Calculated properties

Compound & Symmetry & System & Method & Result \\
\hline
ordered Cd$_{0.75}$Zn$_{0.25}$Te$_{0.25}$S$_{0.25}$Se$_{0.5}$ & No. 6 & superlattice with 3/3 periodicity & DFT (PBEsol) & mean distance from Te to its 4 nearest neighbours 2.709 Å \\
Bi$_{2}$Se$_{3}$ & - & nanosheet, bilayer, parallel stacking, Se above subsurface Se & HSE06 hybrid DFT & computed band gap 0.92 eV \\